Cu(100) (clean surface), surface Cu atom (bonded to 8 Cu, and to O of the adsorbate; 0.1 Å above the adsorbate-free surface's top heavy atom; one of 4 alike) beside intact adsorbed O2, adsorbed at a surface density of 0.99 × 10¹⁴ per cm² / RPBE ΔSCF on r2SCAN+rVV10 geometries / Cu 2p3/2 core-level binding energy (CLBE, Fermi-level reference, aligned to one measured peak) 932.33 eV / ΔE_B(Cu 2p3/2) relative to the substrate line -0.48 eV